{"compound": "monoclinic Pt7NiSi8", "space_group": "Pm, no. 6", "system": "Fe at the Pt position (site 7 of 7), 1/14 substitution", "method": "HSE06 hybrid DFT", "electronic DOS in a window of about ±0.4 eV centered on the Fermi energy [states/eV per atom]": 0.182}
{"compound": "β-V2O5", "space_group": "P21/m", "system": "K substituting for V (9-fold site), 1 in 8", "method": "DD-RSH-CAM", "theoretical E_LUMO − E_HOMO [eV]": 1.511, "net magnetic moment of the simulation cell (spin only) [μB]": 2, "maximum spin magnetic moment on a single atom [μB]": 0.938}
{"compound": "Ca2Ir3Si", "space_group": "R-3m", "system": "neutral Si vacancy, 24-atom cell", "method": "HSE06 hybrid DFT", "electronic DOS in a window of about ±0.4 eV centered on the Fermi energy [states/eV per atom]": 0.421}
{"compound": "US2O9", "space_group": "P-1", "system": "neutral Cu interstitial, 24-atom cell", "method": "r2SCAN meta-GGA", "net magnetic moment of the simulation cell (spin only) [μB]": 1, "maximum spin magnetic moment on a single atom [μB]": 0.584}
{"compound": "tetragonal strontium hafnate", "method": "DSH", "theoretical largest eigenvalue gap in the neighborhood of the Fermi level [eV]": 6.755, "theoretical E_LUMO − E_HOMO [eV]": 6.755, "observed": "SrHfO3 (cubic perovskite, Pm-3m): band gap = 6.1 eV"}
{"compound": "orthorhombic Mg5La6Ag", "space_group": "Cmmm, no. 65", "system": "(010) surface, 16.5 Å thick film", "method": "HSE06 hybrid DFT", "theoretical VBM–CBM gap [eV]": 0.0}
{"compound": "dolomite-type CaCoC2O6", "method": "HSE06 hybrid DFT", "lattice parameter along the a axis [Å]": 4.825, "c lattice constant [Å]": 16.08}
{"compound": "orthorhombic ordered Ta0.6Nb0.4C", "space_group": "Immm, no. 71", "method": "BEEF-vdW", "theoretical VBM–CBM gap [eV]": 0.0}
{"compound": "tetragonal LaIrRhSnP", "space_group": "P4/nmm, no. 129", "system": "(100) surface, 6.2 Å thick film", "method": "vdW-DF2", "WF [eV]": 4.2}
{"compound": "Co4Al13", "space_group": "Pnnm", "system": "Hg substituting for Al (site 8 of 15), 1 in 78", "method": "DFT-LDA", "electronic DOS in a window of about ±0.4 eV centered on the Fermi energy [states/eV per atom]": 0.313}
{"compound": "tetragonal ZrPd3", "space_group": "I4/mmm, no. 139", "system": "(100) surface, 4.0 Å thick film", "method": "DFT-LDA", "electronic DOS in a window of about ±0.2 eV centered on the Fermi energy [states/eV per atom]": 0.790}
{"compound": "Cu2ZnSnS4", "space_group": "I-42m", "system": "Sc substituting for Sn, 1 in 5", "method": "r2SCAN meta-GGA", "substitution energy [eV]": -3.3}